According to HSE06-D3(BJ)//r²SCAN+rVV10 with a ωB97M-V cluster correction, the reaction Cl* + H* → HCl(g) (recombinative desorption) at the two atoms of one dimer (Si-Cl and Si-H) on otherwise Cl-saturated Si(001)(2×1) (periodic surface cell, 2.36 nm²) (remark: r2SCAN+rVV10 missed its lab check on barriers; the saddle may be that of another motion) has an activation barrier of 2.58 eV, a reverse barrier (from the adsorbed products) of 0.13 eV and an overall barrier (largest rise from any state to a later one, desorption included) of 3.08 eV.

At the RPBE//r²SCAN+rVV10 level, the reaction O-SiH2(NEt2)* → O-SiH3* + EtN=CHMe (β-hydride elimination; following O-H* + SiH2(NEt2)2 → O-SiH2(NEt2)* + HNEt2; the grafted Si is bonded to one O of the surface) on amorphous SiO2 with 4.1 OH per nm² (1.45 nm² cell) (remark: not checked against measurements; one patch of a glass that a learned potential made) shows an activation barrier of 2.52 eV and a reverse barrier (from the adsorbed products) of 1.64 eV.